Computed values

α-quartz silicon dioxide (P3_221, no. 154), F_i–Zr_Si center, charge 0, spin 1/2, about C1 symmetry, nucleus: Si with 4 O at 1.60 to 1.67 Å, 1.67 Å from the atom with the most spin by DD-PBE0 on HSE06 geometries (remark: the isotropic part lacks core polarization) → ²⁹Si Fermi contact term 23.4 MHz, anisotropic ²⁹Si hyperfine constant b (A∥ = a + 2b) -0.89 MHz
YAG (yttrium aluminum garnet) (Ia-3d, no. 230), Cl_i center by r2SCAN with HSE06 band edges (remark: a lower state may be missing; a charge may not be stable; the host's gap may be too narrow; the guest may have taken a host atom's site) → (+/2+) CTL above the VBM 1.13 eV, (+/2+) CTL below the CBM 5.12 eV
gaseous ZrCl3, name: zirconium trichloride by binary-encounter-Bethe (BEB) theory on G0W0 levels//ωB97X-D3(BJ) (remark: not checked against measurements) → total electron-impact ionization cross section at 70 eV 14.7 Å², total electron-impact ionization cross section at 100 eV 14.0 Å², total electron-impact ionization cross section at 200 eV 10.8 Å², total electron-impact ionization cross section at 500 eV 6.19 Å², total electron-impact ionization cross section at 1000 eV 3.71 Å²
the reaction H2* → 2 H* on Rh(211) precovered with 2.8 CH2CHCH2 per nm², 1.07 nm² cell by harmonic transition-state theory on optB88-vdW//rev-vdW-DF2 (remark: the same calculation in rev-vdW-DF2 missed its lab check on clean surfaces' barriers; an adsorbed state may be short-lived; it may split as it lands; the barrier may be too high, as the path starts above the reactants' lowest state) → decadic logarithm of the forward rate coefficient in s⁻¹ at 200 °C 10.0, decadic logarithm of the forward rate coefficient in s⁻¹ at 300 °C 10.6, decadic logarithm of the forward rate coefficient in s⁻¹ at 400 °C 11.1
(111) face of TiN with NH filling all positions of the missing next nitrogen layer, Al atom (in AlCl2; bonded to 2 Cl, and to 2 N of the surface) of the adsorbed product of the step N-H* + AlCl3 → N-AlCl2* + HCl, θ = 1.08 nm⁻² by r2SCAN+rVV10 (remark: an idealized termination; the product may have lower forms) → d_min(Al–Cl) 2.17 Å, longest Al-Cl bond distance 2.18 Å, smallest r(Al–N) to a substrate atom 1.86 Å, longest Al–N(surf) bond length 1.94 Å, Δz above the uppermost heavy atom of the adsorbate-free surface 1.4 Å
reaction W((CH3)3CN)2(N(CH3)2)2(g) + 2 AlH3(N(CH3)3)(g) → W(s) + 2 AlH3(g) + 6 CH3NCH2(g) + 3 C2H6(g) by ωB97M-V with measured sublimation enthalpies (remark: this method missed its lab check) → enthalpy change of the reaction at 298 K 7.10 eV
clean Mo(110), band of the Mo-C stretch of C bonded to three Mo, O and Ru (one mode per cell) at the reacting site after the step Ru(dmbd)(CO)3 → Ru(dmbd)(CO)2* + CO* (dmbd = 2,3-dimethylbutadiene), simulation cell of 1.1 nm² by PBEsol (remark: the product may have lower forms) → mean bond length ⟨r⟩ of the stretching bonds 2.167 Å
third transition state in the aqueous cleavage of the Si-Si bond of SiH(OH)-SiH2 in the ring SiH(OH)(SiH2)4 (a cluster model of amorphous silicon) by OH⁻, 3 further explicit waters, etchant at 1 mol/L, associative path; at this point: H transfer by ωB97M-V/SMD//B3LYP-D4 → net atomic charge of the silicon centre from intrinsic atomic orbitals 1.23 e, intrinsic atomic orbital (IAO) charge of the departing silicon -0.09 e
clean Ru(0001), surface Ru atom (bonded to 9 Ru, and to 2 C of the adsorbate; 0.1 Å above the adsorbate-free surface's top heavy atom; one of 2 alike) beside intact adsorbed ZrCp(NMe2)3, θ = 0.99 nm⁻² by RPBE ΔSCF on r2SCAN+rVV10 geometries (remark: its lab check passed, but had no case like this; partly dissociated, with a bond stretched by over 18%) → Ru 3d5/2 binding energy (referenced to the Fermi level, calibrated to one measured line) 279.73 eV, XPS chemical shift of Ru 3d5/2 from the substrate component -0.27 eV
Ga-Zn-O in the amorphous phase (Ga:Zn at. ratio 1:2), O atom (bonded to 4 Zn at 1.94 to 2.03 Å), undefected host, quenched structure no. 5 by HSE06 on r2SCAN geometries (remark: such values missed their lab check; a learned potential made the glass) → ¹⁷O quadrupole coupling constant (C_Q) 1.35 MHz
initially clean asymmetric-dimer Si(100)-p(2×2) with HF added to a coverage of 1.7 × 10¹⁴ cm⁻², recoil ejection of SiF from the surface, SiF group with 3 Si–Si bonds to the solid and its Si at 1.50 Å below the outermost atom, launched as a whole along the outward normal, 1.18 nm² surface cell, T = 0 K by r2SCAN (remark: Bader's method divides the host's own bonds unreliably) → net Bader charge of the kicked silicon atom prior to recoil 0.82 e, avg. Bader charge (bonded Si neighbors, pre-kick) 0.18 e
ZrO2 (polar orthorhombic, No. 29) doped with Mg and Ta on 3.12% and 6.25% of the cation sites respectively, zero external stress, single Zr29Ta2MgO64 SQS cell, concerted ferroelectric switching via tetragonal geometry by r2SCAN+rVV10 (remark: this method missed its lab check; real films switch at far lower fields) → intrinsic coercive field from max. dE/dP along the path, forward switching 9.8 MV/cm, ideal coercive field from the steepest point of the switching energy profile, backward 10.5 MV/cm